{"formula": "Mg2ZnCdSeTe3", "sg": "Pm", "xc": "HSE", "formation enthalpy [eV per atom]": -0.87}
{"formula": "Ti2PbN", "sg": "R-3m", "xc": "HSE", "formation enthalpy [eV per atom]": -0.97}
{"formula": "carbon disulphide", "sg": "Pbcn", "xc": "r2SCAN+D3(BJ)", "formation enthalpy [eV per atom]": 0.20}
{"formula": "Ag3O4Sb", "sg": "P-43n", "xc": "GGA-PBEsol", "formation enthalpy [eV per atom]": -0.51}
{"formula": "BaSrAgP", "sg": "F-43m", "xc": "r²SCAN", "formation enthalpy [eV per atom]": -0.74}
{"formula": "AsB6P2Sb3", "sg": "P3m1", "xc": "GGA-PBEsol", "formation enthalpy [eV per atom]": 0.18}
{"formula": "Br2Cl2MgRb2", "sg": "I4/mmm", "xc": "r2SCAN+SOC", "formation enthalpy [eV per atom]": -2.15}
{"formula": "Fe2MgO3", "sg": "C2/m", "xc": "r²SCAN", "formation enthalpy [eV per atom]": -1.87}